crystal, system, theory, remark, result
oxygen vacancy in amorphous In–Ga–Zn–O (In:Ga:Zn = 1:4:1), "174-atom supercell, sample 6", hybrid DFT (HSE06), a learned potential made the glass; not checked against measurements; the RPA puts such levels lower in energy, "transition level below conduction band (+2/0, between each charge's most stable site) 0.28 eV"
amorphous In-Ga oxide (In:Ga = 1:5), "O atom (bonded to 1 In and 3 Ga; 2.61 Å from the defect) at an O vacancy holding one H (charge +1; as H on metal; the missing O was bonded to 1 In and 2 Ga; nearest metals Ga at 1.8 Å, In at 2.2 Å, Ga at 2.3 Å, Ga at 3.4 Å and Ga at 3.7 Å)", DFT (r2SCAN), "not checked against measurements; a learned potential made the glass; without the cell's charged background, about 0.2 eV higher per unit of positive charge; with the core hole its sign may differ", initial-state O 1s binding-energy shift (relative to its element's mean in the defect-free film) 0.30 eV; initial-state O 1s binding-energy shift (relative to the same atom without the defect) 0.28 eV